| Crystal | Case | Method | Remark | Result |
|---|---|---|---|---|
| SnS-type SnGeSeTe monolayer with Ge and Te on top and Sn and Se on the bottom | optimized after seeding polar displacements | r²SCAN+rVV10 | not checked against measurements | lattice constant along the armchair axis 4.477 Å; lattice constant along the zigzag axis 4.184 Å; thickness between its outer atomic planes 2.87 Å; polar displacement of the metals along the armchair axis 0.358 Å; in-plane 2D polarization 346 pC/m; electrostatic potential step (vacuum above minus below) -0.340 V |
| an SnS-type monolayer of PbSnTe2 (Sn and Te above, Pb and Te below) | relaxed from a polar start | DFT-LDA | not checked against measurements; it has no polar well | lattice constant along the armchair axis 4.478 Å; lattice constant along the zigzag axis 4.478 Å; thickness between its outer atomic planes 3.19 Å; polar displacement of the metals along the armchair axis -0.002 Å; electrostatic potential step (vacuum above minus below) -0.247 V |